Calculated properties

AgCuInGaTe4 [I-4], (110) surface; r2SCAN meta-GGA; specific surface energy: 0.32 J m⁻²
MgZnGe2P4 [I-4]; HSE06 hybrid DFT; net magnetic moment μ: 0.00 Bohr magnetons per atom